| Formula | Space group | System | Theory | Remark | Result |
|---|---|---|---|---|---|
| α-quartz SiO2 | P3_221, no. 154 | oxygen–silicon divacancy (v(O)–v(Si)), charge 0, atom: O with 1 O at 1.49 Å and 1 Si at 1.70 Å, 1.3 Å from the defect | PBEsol ΔSCF on r2SCAN geometries | such values missed their lab check; the pair came apart as it relaxed; less sure, as charge may have moved towards the hole | core-level O 1s binding-energy shift (relative to the perfect crystal) 0.92 eV |
| surface of amorphous HfO2, initially clean, with HF adsorbed at an areal density of 0.8 nm⁻² | - | 1.20 nm² cell | r2SCAN+rVV10 | one patch of a glass that a learned potential made | mean Bader charge before the modification (surface O bonded to 1 H of the added atoms) -1.26 e; mean Bader charge after the modification (surface O bonded to 1 H of the added atoms) -1.30 e; mean length of the intact back bonds to Hf before the modification (surface O bonded to 1 H of the added atoms) 1.986 Å; mean length of the intact back bonds to Hf after the modification (surface O bonded to 1 H of the added atoms) 2.177 Å |
| Ru2Si (ruthenium silicide) | Pnma, no. 62 | - | r2SCAN | - | lattice constant a 5.2649 Å; lattice constant b 4.0054 Å; lattice constant c 7.3918 Å |
| C-decorated asymmetric Σ75 (3 -4 0)/(2 -11 10) grain boundary (52.2°) in bcc Mo | - | lowest arrangement found, 2.69 solute atoms per nm² | PBEsol | not checked against measurements | segregation energy from its most stable site in bulk Mo (negative if bound) (mean per solute atom) -2.18 eV |
| elementary step RhCl(PF3)* → RhCl* + PF3* on Rh(111) at an O precoverage of 6.0 nm⁻² | - | 1.01 nm² cell | harmonic transition-state theory on RPBE//rev-vdW-DF2 | the barrier may be too high, as the path starts above the reactants' lowest state; the layer rearranges into a higher form than its reference, and a lower one may exist; the barrier may be too low, as DFT didn't follow the whole path | log10 of the forward rate constant in s⁻¹ (200 °C) -0.4; log10 of the forward rate constant in s⁻¹ (300 °C) 1.9; log10 of the forward rate constant in s⁻¹ (400 °C) 3.5; log10 of the backward rate constant in s⁻¹ (300 °C, per site at unit coverages) -0.4 |
| Mg at the Σ9 (221)[1-10] symmetric tilt grain boundary in fcc Cu | - | substituting for Cu, 5.21 solute atoms per nm² | PBEsol + Landauer transport | the same calculation in r2SCAN missed its lab check on pure metals' clean boundaries; the solute changed the boundary's structure; may not be converged | specific resistance added to the clean boundary's -0.079 fΩ m²; specific resistance 0.167 fΩ m²; mean electron reflection probability 16.0 %; Landauer conductance per area 0.9576 ×10¹⁵ S/m² |
| amorphous oxide with a metal composition of In:Ga:Zn = 3:2:1 | - | O atom (neighbours Ga at 1.90 Å (which has 4 O), In at 2.14 Å (5 O), In at 2.19 Å (6 O); 3.43 Å from the defect) at an O vacancy (charge +1; the missing O was bonded to 1 In, 1 Ga and 2 Zn; nearest metals Ga at 1.9 Å, Zn at 2.2 Å, Zn at 2.2 Å, In at 2.4 Å and In at 3.5 Å) | LAK on r2SCAN geometries | not checked against measurements; a learned potential made the glass; it may ionize in a larger cell; this form is never the stable one in HSE06 | isotropic ¹⁷O hyperfine coupling -75.0 MHz; principal ¹⁷O hyperfine value (smallest in size) -61.0 MHz; principal ¹⁷O hyperfine value (middle in size) -62.0 MHz; principal ¹⁷O hyperfine value (largest in size) -103 MHz |
| the gas-phase dissociation SnMe3(OSiMe3) → SnMe3 + OSiMe3 | - | - | B2GP-PLYP-D3(BJ)//ωB97X-D3(BJ) | not checked against measurements | bond dissociation energy at 0 K 4.45 eV |
| β-Si3N4(0001) functionalized with NH2 at 6.0/nm² and NH at 6.0/nm² | - | band of the N-H stretch of weakly hydrogen-bonded NH bonded to two Si (one mode per cell) at the reacting site before the step N-H* + SiMe2(NMe2)2 → N-SiMe(NMe2)2* + CH4, 1.5 nm² cell | rev-vdW-DF2 | not checked against measurements | infrared intensity (per cell, field normal to the surface) 12 km/mol |
| amorphous InGaZnO4 | - | Zn atom (bonded to 4 O; 2.20 Å from the defect) at an O vacancy (charge 0; the missing O was bonded to 3 In and 1 Zn; nearest metals In at 1.3 Å, In at 2.1 Å, Zn at 2.2 Å, In at 2.9 Å and Ga at 3.0 Å) | LAK on r2SCAN geometries | such values missed their lab check; a learned potential made the glass | quadrupole coupling C_Q of ⁶⁷Zn -18.0 MHz |
| elementary step N2H4* + * → NH2NH* + H* on Ru(0001) | - | - | rev-vdW-DF2 | this method missed its lab check | activation barrier from the adsorbed reactant 0.86 eV; energy of the transition state relative to the gas-phase reactant -0.87 eV |
| amorphous oxide with a metal composition of In:Ga:Zn = 2:1:2 | - | Ga atom (bonded to 4 O; 3.94 Å from the defect) at an O vacancy (charge 0; the missing O was bonded to 2 In and 2 Zn; nearest metals Zn at 1.6 Å, Zn at 1.7 Å, In at 1.9 Å, In at 2.6 Å and Ga at 3.4 Å) | HSE06 on r2SCAN geometries | such values missed their lab check; a learned potential made the glass | quadrupole coupling C_Q of ⁷¹Ga -9.5 MHz |
| Si-I | - | substitutional Ti atom (Ti(Si)), charge -1, spin 1/2, about D2d symmetry, nucleus: Si with 4 Si at 2.33 to 2.36 Å, 3.89 Å from the atom with the most spin, mean of 8 alike | r2SCAN on HSE06 geometries | sensitive to the k-mesh | net spin on the atom (in its Voronoi cell) 0.008 electrons |
| elementary step SiH3Br* + * → SiH3* + Br* on W(110) | - | - | optB88-vdW//rev-vdW-DF2 | not checked against measurements | reaction energy (each species adsorbed separately) -1.03 eV |
| Cl at the Mo(001)/TiN(001) coincidence interface | - | one solute atom per 0.79 nm², matched at 8:9 surface cells, rotated by 45°, TiN strained by -0.7% and -0.7% | r2SCAN | this method missed its lab check; an idealized interface, with no sites tried inside the TiN | Rice-Wang change in the work of separation per solute atom (negative if embrittling) (solute on the TiN fracture surface) -2.62 eV; change in the work of separation per area (solute on the TiN fracture surface) -0.53 J/m² |
| amorphous In-Ga-Zn oxide (In:Ga:Zn = 2:1:3) | - | Zn atom (bonded to 4 O; to 5 O without the defect; 2.19 Å from the defect) at an O vacancy (charge +2; the missing O was bonded to 1 In, 1 Ga and 2 Zn; nearest metals Zn at 2.1 Å, Zn at 2.2 Å, In at 2.4 Å, Ga at 2.5 Å and In at 3.0 Å) | r2SCAN | not checked against measurements; a learned potential made the glass; without the cell's charged background, about 0.2 eV higher per unit of positive charge; with the core hole its sign may differ | initial-state Zn 1s binding-energy shift (relative to its element's mean in the defect-free film) 0.73 eV; initial-state Zn 1s binding-energy shift (relative to the same atom without the defect) 0.65 eV |
| amorphous Al2O3 with 7.2 OH per nm² | - | reaction phenol → OPh* + H* (by O-H scission), 1.11 nm² cell | optB88-vdW//r2SCAN+rVV10 | not checked against measurements; one patch of a glass that a learned potential made; the slab has a lower form | reaction energy (from the separated reactants to the adsorbed products) -1.27 eV |
| gas-phase ion-pair formation e⁻ + P(OMe) → P⁻ + OCH3⁺ (rearranged) + e⁻ | - | - | PBE0-D3(BJ)//ωB97X-D3(BJ) | not checked against measurements | thermochemical threshold energy at 0 K 9.82 eV |
| the reaction AlH(CH3)2F* → Al(CH3)2F* + H* on Al-terminated Al3Ta(110) | - | - | RPBE//rev-vdW-DF2 | an earlier saddle may be higher; no saddle was found on the path; the top lies below the separated reactants or products | energy of the proposed path's top above the adsorbed reactant 0.44 eV |
| ZrSiO4 | I4_1/amd, no. 141 | oxygen divacancy (v(O)–v(O)), in its lowest form at each charge | r2SCAN | not checked against measurements | lowest principal value of the elastic dipole (positive if it expands the crystal) (charge +4, Fermi level at the valence band top) 1.0 eV; middle principal value of the elastic dipole (positive if it expands the crystal) (charge +4, Fermi level at the valence band top) 6.4 eV; highest principal value of the elastic dipole (positive if it expands the crystal) (charge +4, Fermi level at the valence band top) 14.6 eV |
| gaseous CHClCH | - | - | ωB97M-V//ωB97X-D3(BJ) | not checked against measurements | adiabatic ionization energy (the cation is rearranged) 7.86 eV |
| the gas-phase dissociation SbCl2(OMe) → SbCl2 + OCH3 | - | - | PBE0-D3(BJ)//ωB97X-D3(BJ) | not checked against measurements | bond dissociation energy at 0 K 2.93 eV |
| BN | F-43m, no. 216 | O atom occupying a N lattice site (O(N)), net spin 0 μB at charge +1 and 1 μB at charge 0 | HISS | one charge is never the lowest (negative U); from an extrapolated curve; such barriers missed their lab check, and real ones can be far lower | classical capture barrier from the configuration-coordinate curves (electron capture at charge +1) 0.09 eV; Marcus capture barrier (electron capture at charge +1) 0.07 eV |
| amorphous Al2O3 film with W(110) top and bottom electrodes and 6.2 × 10¹⁴ cm⁻² of extra oxygen | - | W atom (bonded to 2 O at 2.14 to 2.41 Å, 1 Al at 2.62 Å and 7 W at 2.63 to 3.18 Å; in the electrode's outer plane) in a stack | r2SCAN | one small model of the interface; the stack has a lower, rebuilt form | Bader charge of W (ground state) -0.03 e |